Computed values

Ag2O, (111) film, about 11 Å thick, with S for the outermost O
functional: PBE
ionization energy: 5.14 eV